Calculated properties

PBE run on CsMgBi (space group P4/nmm) finished: net moment = 0.00 μB per atom
r2SCAN+U run on MgCrO3 (space group P-1) (remark: the magnetic order is undecided) finished: net moment = 0.40 μB per atom
r2SCAN run on LaPdAuInSb (space group P4/nmm) finished: net moment = 0.00 μB per atom
r2SCAN+rVV10 run on CsLaTe2I (space group P-3m1) finished: net moment = 0.00 μB per atom
PBE run on vacancy-ordered double perovskite Cs2TiCl6 finished: net moment = 0.00 μB per atom
r2SCAN run on NaCuO2 (space group Fd-3m) finished: net moment = 0.50 μB per atom
r2SCAN+rVV10 run on Ra2P2PoS5 (space group P-1) finished: net moment = 0.00 μB per atom
r2SCAN+U run on Na3Cr4O12 (space group R3) finished: net moment = 0.16 μB per atom
r2SCAN run on ScTiGe (space group I4/mmm) finished: net moment = 0.54 μB per atom
r2SCAN+rVV10 run on LiAuI4 (space group P-1) finished: net moment = 0.00 μB per atom
r2SCAN run on Ba2PdWO6 (space group Fm-3m) finished: net moment = 0.00 μB per atom
r2SCAN run on TiTc2Al (space group Fm-3m) finished: net moment = 0.00 μB per atom
r2SCAN run on SrSi2 (space group P6_3/mmc) finished: net moment = 0.00 μB per atom
PBE run on LiSrAs (space group P-62m) finished: net moment = 0.00 μB per atom
r2SCAN+rVV10 run on Mg3MnTe4 (space group P-4m2) finished: net moment = 0.00 μB per atom
r2SCAN+rVV10 run on CoAuSe2Br4 (space group P21) finished: net moment = 0.00 μB per atom
r2SCAN run on CsYCdSe3 (space group R3m) finished: net moment = 0.00 μB per atom
r2SCAN run on Ti3W2N6 (space group I-4m2) finished: net moment = 0.00 μB per atom
HSEsol run on NaInSe2 (space group R-3m) finished: net moment = 0.00 μB per atom
r2SCAN+rVV10 run on Ca2Mg4As3P (space group P3m1) finished: net moment = 0.00 μB per atom
r2SCAN+U run on TbCrO4 (space group I41/a) (remark: 4f moments left out; the magnetic order is undecided) finished: net moment = 0.00 μB per atom
r2SCAN+rVV10 run on BeGa2Se4 (space group I-4) finished: net moment = 0.00 μB per atom
r2SCAN run on Pb2ZnF6 (space group P2_1/c) finished: net moment = 0.00 μB per atom
r2SCAN run on RbFeF3 (space group P4/mmm) finished: net moment = 0.00 μB per atom [experimental value: RbFeF3 (phase not stated): saturation moment per atom 0.103 μB (1.46 K, weak spontaneous moment)]
r2SCAN+D4 run on HgTe (space group P3_221) finished: net moment = 0.00 μB per atom
r2SCAN+rVV10 run on cubic perovskite CaMnO3 finished: net moment = 0.00 μB per atom
PBE run on Lu2W3O12 (space group P-4m2) finished: net moment = 0.00 μB per atom
r2SCAN+rVV10 run on Pb2PdI6 (space group P2_1/c) finished: net moment = 0.00 μB per atom
r2SCAN+rVV10 run on Cs2Rb5K2Br9 (space group Amm2) finished: net moment = 0.00 μB per atom
r2SCAN run on Na4P2S6 (space group C2/m) finished: net moment = 0.00 μB per atom
HSE06 run on Ca2BiF7 (space group Fmm2) finished: net moment = 0.00 μB per atom
r2SCAN+U run on Ba2LuWO6 (space group I4/mmm) finished: net moment = 0.00 μB per atom